Calculated properties

According to r²SCAN, CaNi9Al10 (P3m1) has a net spin moment of 0.00 Bohr magnetons per atom.
According to RPBE, a (20$\bar{1}$)-oriented surface of La$_2$NiCu$_2$ (C2/m, #12) has a RPBE molecular adsorption energy of N$_2$ of -0.50 eV.
At the r²SCAN level, YMnFeSi$_2$ (I$\bar{4}$m2, #119) shows a K$_0$ of 107 GPa.
According to r2SCAN+U+rVV10, the (101) surface of CuPd(HCO3)(NO3)3 (P21) (remark: perhaps lowered by a distortion) has a γ$_{surf}$ of 0.28 J/m2.
At the r²SCAN level, a (001)-oriented surface of Fe$_2$SiN$_3$ (Cmc2$_1$, #36) shows a γ$_{surf}$ of 1.34 J/m2.
According to r²SCAN, Gd$_4$HfN$_5$ (R$\bar{3}$m, #166) has a K$_0$ of 180 GPa.
At the r²SCAN level, Ni$_5$Pt$_3$O$_{12}$ (R3c, #161) shows a ΔH$_f$ of -0.88 eV per atom.
At the HSE level, ScBr$_2$ (P6$_3$/mmc, #194) shows a theoretical minimum vertical gap between the valence and conduction bands of 1.56 eV.